gaseous GeCl2(OEt), name: dichloro(ethoxo)germanium / binary-encounter-Bethe (BEB) theory on Hartree-Fock orbitals with an ωB97M-V threshold (remark: not checked against measurements) / electron-impact total ionization cross section (TICS) at 70 eV: 15.2 Å² / electron-impact total ionization cross section (TICS) at 100 eV: 14.9 Å² / electron-impact total ionization cross section (TICS) at 200 eV: 11.8 Å² / electron-impact total ionization cross section (TICS) at 500 eV: 6.91 Å² / electron-impact total ionization cross section (TICS) at 1000 eV: 4.18 Å²